Calculated properties

HSE run on Br2Cl2CuRb2 (110) surface (space group Cmce), 9.8 Å film finished: electron affinity = 5.12 eV
LDA run on CdMgSe3Zn (11-20) surface (space group P3m1), 6.2 Å film finished: electron affinity = 4.16 eV
BEEF-vdW run on Nb2S8SnTi (space group C2), isolated sheet, 2 layers finished: electron affinity = 5.64 eV
PBEsol+D3(BJ) run on alpha-cristobalite germanium oxide (100) surface (space group P41212), 10.0 Å film finished: electron affinity = 4.74 eV
GGA-PBEsol run on ClH2La, neutral H vacancy (6-fold site) in a sheet, 72-atom cell finished: electron affinity = 4.00 eV
r²SCAN run on Br2ClRb (010) surface (space group Cm), 12.8 Å film finished: electron affinity = 4.28 eV
LDA run on K2OsO2Cl4 (space group I4/mmm), (101) surface, 16.3 Å film finished: electron affinity = 4.49 eV
GGA-PBEsol run on palladium(II) selenide (101) surface (space group P42/mmc), 6.3 Å film finished: electron affinity = 4.99 eV
GGA-PBEsol run on Ba2CuP2O8 (space group C2/m), (001) surface, 19.8 Å film (remark: not the ground state) finished: electron affinity = 4.60 eV
LDA run on YGaI4 (space group C2/m), sheet, 1 layer finished: electron affinity = 4.27 eV
SOGGA run on ZnGeN2 (space group I-42d), (110) surface, 8.0 Å film finished: electron affinity = 4.35 eV
r²SCAN run on Li2PdI6, Na substituting for Li in a sheet, 1 in 8 finished: electron affinity = 5.50 eV
HLE17 run on HgIn4P4S (11-20) surface (space group R3m), 8.3 Å film finished: electron affinity = 4.94 eV
HSE12s run on orthorhombic antiperovskite OSiSr3 (001) surface, 10.6 Å film finished: electron affinity = 1.61 eV
rVV10 run on Zr2TiSe6 (space group P-31m), sheet, 1 layer finished: electron affinity = 5.37 eV
HSE run on AsBaFMg, slab model of the (100) surface, about 11 Å thick (on the ordered crystal's own axes), with P for the outermost As finished: electron affinity = 2.04 eV
HSE run on AlAs5B2Ga2 (010) surface (space group Cm), 5.6 Å film finished: electron affinity = 4.78 eV
HSEsol run on Al2AsInP2 (010) surface (space group Cm), 4.0 Å film finished: electron affinity = 3.49 eV
HSE06+D3(BJ) run on Pt3S2Se6V (space group Pm), isolated sheet, 2 layers (remark: doubtful) finished: electron affinity = 5.08 eV
GGA-PBEsol run on Ge4NiPt5 (010) surface (space group Amm2), 3.5 Å film finished: electron affinity = 4.88 eV
GGA-PBEsol run on rhodium sesquioxide(II), (100)-oriented surface, 10.8 Å film finished: electron affinity = 4.35 eV
GGA-PBEsol run on InSb2Se (space group P-1), (100) surface, 8.0 Å film finished: electron affinity = 4.49 eV
r²SCAN run on As3B5Sb2 (100) surface (space group C2), 7.8 Å film finished: electron affinity = 4.92 eV
MS2 run on InTe (space group I4/mcm), (101) surface, 5.4 Å film finished: electron affinity = 4.08 eV